Sn2TlCsTe6 [P1, no. 1], temperature: 200 by DFT-r2SCAN → phonon thermal conductivity along the c axis at 200 K from r2SCAN Boltzmann transport calculations 0.24 W/m·K
ThBaAt6 [R-3, no. 148], temperature: 200 by DFT-r2SCAN → phonon thermal conductivity along the c axis at 200 K from r2SCAN Boltzmann transport calculations 0.23 W/m·K